{"compound": "hcp Ru Σ7 (0001) twist grain boundary containing Mn", "system": "substituting for Ru 3.2 Å from the boundary plane, one solute atom per 1.33 nm²", "method": "DFT-r2SCAN", "remark": "this method missed its lab check", "energy change on moving the solute from a substitutional site in bulk Ru to the segregation site [eV]": 0.02}